Calculations on an ordered monolayer of the thiol C6H5F9S (R-SH → RS* + ½ H2, R = 1H,1H,2H,2H-perfluorohexyl) on bare NiAl(110) (2.89 molecules per nm², 1 per cell) with optB88-vdW on rev-vdW-DF2 geometries (remark: not checked against measurements; noisy by about 0.05 eV) yield a work function of the bare surface of 4.89 eV.